DFT results

With r2SCAN and r2SCAN+rVV10, we obtain for orthorhombic Ca<sub>2</sub>ZnSb<sub>2</sub> [Cmc2<sub>1</sub>] (remark: signs depend on the cell's orientation) a purely electronic Pockels coefficient r33 of 4.18 pm/V, a purely electronic Pockels coefficient r13 of 1.07 pm/V, a purely electronic Pockels coefficient r51 of 1.12 pm/V, a purely electronic Pockels coefficient r23 of 0.11 pm/V and a purely electronic Pockels coefficient r42 of 0.12 pm/V.
With r2SCAN, we obtain for tetragonal Be<sub>2</sub>SnGeP<sub>4</sub> [I-4] (remark: signs depend on the cell's orientation) a purely electronic Pockels coefficient r63 of -1.29 pm/V, a purely electronic Pockels coefficient r41 of -1.34 pm/V, a purely electronic Pockels coefficient r51 of 0.23 pm/V and a purely electronic Pockels coefficient r13 of 0.23 pm/V.
With r2SCAN, we obtain for Mg3Al14O24 [Cm] (remark: signs depend on the cell's orientation) a purely electronic Pockels coefficient r13 of 0.01 pm/V, a purely electronic Pockels coefficient r33 of 0.02 pm/V, a purely electronic Pockels coefficient r53 of 0.04 pm/V, a purely electronic Pockels coefficient r31 of 0.04 pm/V, a purely electronic Pockels coefficient r42 of -0.04 pm/V and a purely electronic Pockels coefficient r11 of -0.02 pm/V.
With r2SCAN and r2SCAN+rVV10, we obtain for tetragonal AgCu<sub>2</sub>NbSe<sub>4</sub> [P-42m] (remark: signs depend on the cell's orientation) a purely electronic Pockels coefficient r41 of 0.76 pm/V and a purely electronic Pockels coefficient r63 of 0.68 pm/V.
With r2SCAN, we obtain for YCuSeS [P3m1] (remark: signs depend on the cell's orientation) a purely electronic Pockels coefficient r33 of 3.50 pm/V, a purely electronic Pockels coefficient r22 of 0.19 pm/V, a purely electronic Pockels coefficient r51 of -1.03 pm/V and a purely electronic Pockels coefficient r13 of -0.99 pm/V.
With r2SCAN, we obtain for NaZnSiO3(OH) [P212121] (remark: signs depend on the cell's orientation) a purely electronic Pockels coefficient r52 of 0.05 pm/V, a purely electronic Pockels coefficient r63 of 0.05 pm/V and a purely electronic Pockels coefficient r41 of 0.05 pm/V.
Calculations on trigonal La<sub>3</sub>Ga<sub>5</sub>SiO<sub>14</sub> [P3] with r2SCAN (remark: signs depend on the cell's orientation) yield a purely electronic Pockels coefficient r13 of 0.13 pm/V, a purely electronic Pockels coefficient r33 of -0.34 pm/V, a purely electronic Pockels coefficient r11 of 0.59 pm/V, a purely electronic Pockels coefficient r41 of 0.00 pm/V, a purely electronic Pockels coefficient r22 of 0.17 pm/V and a purely electronic Pockels coefficient r51 of 0.12 pm/V.
Calculations on Ba2TiGe2O8 [P4bm] with r2SCAN (remark: signs depend on the cell's orientation) yield a purely electronic Pockels coefficient r51 of 1.23 pm/V, a purely electronic Pockels coefficient r13 of 1.19 pm/V and a purely electronic Pockels coefficient r33 of -0.54 pm/V.